DFT results

carbon substituting for oxygen together with added hydrogen near the amorphous SiO2/amorphous InGaZnO4 interface, d_int = 2.2 Å (in a-InGaZnO4, from interface #2) by HSE (remark: one site in one model; shallow levels aren't counted; the passivant doesn't stay bonded at the defect; includes a wider rearrangement of the stack) -> charge state stable throughout the band gap of amorphous InGaZnO4 7 e